Q: What does PBEsol give for Zn and Hf co-doped wurtzite AlN (8.33% and 8.33% of cation sites, respectively) ((0001) film at -2% biaxial strain, one quasi-random Al40Zn4Hf4N48 cell, uniform polarization reversal through the layered hexagonal structure) (remark: the same calculation in r2SCAN+rVV10 missed its lab check; real films switch at far lower fields)?
A: The forward intrinsic coercive field (maximum-slope estimate from the switching path) is 38.0 MV/cm and the backward-switching intrinsic Ec, from the steepest gradient of the energy–polarization path is 37.7 MV/cm.